Compound	Space group	Case	Functional	Result
Sc2InCl5F2	P2/m	-	r²SCAN+rVV10	net spin moment 0.00 μ_B/atom
Ni₃Ba₂N₂	Cmce, orthorhombic	-	r²SCAN	largest atom-resolved magnetic moment 0.39 μ_B; magnetization 0.10 T; Fermi-level spin polarization magnitude 2 %; min(E_non-FM) − EFM 0.0 meV per magnetic atom
WLi₂KO₃F₃	P2₁/m, monoclinic	-	r²SCAN+rVV10	net spin moment 0.00 μ_B/atom
PbSnS2	Pmc21	-	r²SCAN	bulk modulus K 29 GPa
Ba2CdO3	Pnma	-	r²SCAN	mean atomic volume 18.1 Å³/atom
Mn₃NaO₆H₂	C2/m, monoclinic	-	r²SCAN	net spin moment 0.00 μ_B/atom
TcRuBiO₆	P312, trigonal	-	r²SCAN	theoretical density 7.24 g/cm3; energy above the convex hull of competing phases 46 meV/atom; E_coh 4.90 eV atom⁻¹
CrBaF₆	C2/m, monoclinic	-	DFT (HSE06)	HSE06 starting-point band gap for G0W0 3.11 eV
Na2PdF4	P4/mmm	-	r²SCAN+rVV10	formation energy per atom -2.28 eV atom⁻¹
UO₃H	Pna2₁, orthorhombic	-	r²SCAN+rVV10	largest atom-resolved magnetic moment 0.89 μ_B; magnetization 0.00 T; min(E_non-FM) − EFM -9 meV per magnetic atom
ScGd₃O₆	R3̄, rhombohedral	-	GGA-PBE	formation energy per atom -3.49 eV atom⁻¹
Eu₂O₃	R3̄c, rhombohedral	-	the free ion's multiplets	μ_eff (free f ion, 300 K) 3.1 μ_B
K₂SbAs₃Te₂	P1̄, triclinic	-	r²SCAN	mean atomic volume 34.0 Å³/atom
NpF₃	P6₃/mmc, hexagonal	-	r²SCAN+rVV10	formation energy per atom -4.15 eV atom⁻¹
In₃Cd₂Co₂Sc₄	P2/m, monoclinic	-	r²SCAN	mean atomic volume 20.3 Å³/atom
L21 InCu₂Sc	-	-	GGA-PBE	shear elastic modulus 44 GPa; Young's modulus (Y) 116 GPa
Be₃BaLiF₉	R3, rhombohedral	-	r²SCAN	formation energy per atom -3.61 eV atom⁻¹
MgSiAs₂	C222, orthorhombic	-	r²SCAN	mean atomic volume 23.3 Å³/atom
ScBeYO₄	Pnma, orthorhombic	-	HSE	calculated bandgap energy 6.19 eV
Ir2Bi7I3	Cm	-	HSE	calculated Eg^dir 0.85 eV
CsNpF6	R-3	-	r²SCAN	calculated bandgap energy 1.30 eV
CuBa₂O₂Cl	R3̄m, rhombohedral	-	GGA-PBE	net spin moment 0.00 μ_B/atom
TaNiBa₂O₆	Fm3̄m, cubic	-	a test of r²SCAN+U's magnetic order (no splitting calculated)	HSE06 mean altermagnetic band splitting 0.000 eV
LiTaNi4	F-43m	no spin	r²SCAN	formation energy per atom -0.15 eV atom⁻¹
GaIr₄Mg₄P	C2, monoclinic	-	r²SCAN	bulk modulus K 121 GPa
Al₃Ta₅C	P6₃/mcm, hexagonal	-	r²SCAN	mean atomic volume 15.4 Å³/atom
CsMnHfSbTe2	Cmcm	-	r²SCAN+rVV10	largest atom-resolved magnetic moment 4.02 μ_B; magnetization 0.00 T; min(E_non-FM) − EFM -114 meV per magnetic atom
Cd₅Na₃K₂O₅F₅	Pmm2, orthorhombic	-	r²SCAN	net spin moment 0.00 μ_B/atom
MnCuCsF₆	P1̄, triclinic	-	r²SCAN+U	net spin moment 0.33 μ_B/atom
CoNiBa₂O₆	C2/m, monoclinic	-	r²SCAN+U	net spin moment 0.00 μ_B/atom
PbOHCl	P6₃mc, hexagonal	-	r²SCAN+rVV10	net spin moment 0.00 μ_B/atom
Sn₂Ti₆N	P3̄m1, trigonal	-	GGA-PBEsol	calculated bandgap energy 0.00 eV